Simulation summary

Compound & Space group & System & Method & Strain energy E_s [meV per atom] & Mean in-plane stress σ_∥ (positive = tensile) [GPa] \\
\hline
α-Sn & Fd-3m & +1% (110) biaxial strain & PET-OMat-S (machine-learned potential) & 1.436 & 0.605 \\